Computed values

formula  symmetry  method  result
NiPdO3  R-3  r2SCAN+U  distance to the next valence band of its spin 0.01 eV
KV2Br8  C2/m  r2SCAN+U+rVV10  states at the Fermi level 0.50 per eV per atom